First-principles data

LDA predicts that Gd-doped wurtzite GaN with Gd on 33.3% of cation sites ((0001) film at +3% biaxial strain, one quasi-random Ga32Gd16N48 cell) (remark: not checked against measurements) has an ε_⊥(0) relative to c at fixed strain of 13.19 and a low-frequency dielectric constant for E ∥ c, clamped cell of 17.31.
r2SCAN predicts that wurtzite-type AlN with indium on 16.7% of the cation sites, segregated to every second (0001) plane (stress-free, Al40In8N48 cell) has an ε_⊥(0) relative to c at fixed strain of 8.47 and a low-frequency dielectric constant for E ∥ c, clamped cell of 9.65.
LDA predicts that wz-GaN:Zn,Ta with 16.7% Zn and 8.33% Ta as percentages of all cation sites (stress-free, one quasi-random Ga36Zn8Ta4N48 cell) (remark: not checked against measurements) has an ε_⊥(0) relative to c at fixed strain of 10.82 and a low-frequency dielectric constant for E ∥ c, clamped cell of 12.12.
LDA gives wz-GaN:Be,Si with 8.33% Be and 8.33% Si as percentages of all cation sites (stress-free, one quasi-random Ga40Be4Si4N48 cell) (remark: not checked against measurements) an ε_⊥(0) relative to c at fixed strain of 9.84 and a low-frequency dielectric constant for E ∥ c, clamped cell of 11.06.
HSE06 predicts that Sc-doped wurtzite AlN with Sc on 50% of cation sites (stress-free, one quasi-random Al24Sc24N48 cell) has an ε_⊥(0) relative to c at fixed strain of 9.95 and a low-frequency dielectric constant for E ∥ c, clamped cell of 17.71.
r2SCAN+rVV10 predicts that wz-GaN:Ca,Ti with 25% Ca and 25% Ti as percentages of all cation sites (stress-free, one quasi-random Ga24Ca12Ti12N48 cell) (remark: not checked against measurements) has an ε_⊥(0) relative to c at fixed strain of 12.12 and a low-frequency dielectric constant for E ∥ c, clamped cell of 14.19.
HSE06 predicts that Er-doped wurtzite GaN with Er on 4.17% of cation sites (stress-free, one quasi-random Ga46Er2N48 cell) (remark: not checked against measurements) has an ε_⊥(0) relative to c at fixed strain of 9.48 and a low-frequency dielectric constant for E ∥ c, clamped cell of 10.60.
LDA predicts that B-doped wurtzite AlN with B on 4.17% of cation sites ((0001) film at -1% biaxial strain, one quasi-random Al46B2N48 cell) (remark: not checked against measurements) has an ε_⊥(0) relative to c at fixed strain of 8.07 and a low-frequency dielectric constant for E ∥ c, clamped cell of 9.49.
LDA gives wurtzite Al0.75Sc0.25N with Hf on 6.25% of the cation sites and compensating vacancies on 2.08% of the cation sites ((0001) film at -2% biaxial strain, one quasi-random Al32Sc12Hf3N48 cell) (remark: not checked against measurements) an ε_⊥(0) relative to c at fixed strain of 9.69 and a low-frequency dielectric constant for E ∥ c, clamped cell of 14.42.
PBEsol gives B-doped wurtzite GaN with B on 8.33% of cation sites ((0001) film at +3% biaxial strain, one quasi-random Ga44B4N48 cell) (remark: not checked against measurements) an ε_⊥(0) relative to c at fixed strain of 11.49 and a low-frequency dielectric constant for E ∥ c, clamped cell of 11.75.
r2SCAN predicts that wz-GaN:Ca,Hf with 12.5% Ca and 12.5% Hf as percentages of all cation sites (stress-free, one quasi-random Ga36Ca6Hf6N48 cell) (remark: not checked against measurements) has an ε_⊥(0) relative to c at fixed strain of 10.78 and a low-frequency dielectric constant for E ∥ c, clamped cell of 12.68.
r2SCAN predicts that wurtzite AlN with Ca on 16.7% of the cation sites and Ti on 16.7% of the cation sites ((0001) film at -2% biaxial strain, one quasi-random Al32Ca8Ti8N48 cell) (remark: not checked against measurements) has an ε_⊥(0) relative to c at fixed strain of 9.94 and a low-frequency dielectric constant for E ∥ c, clamped cell of 12.35.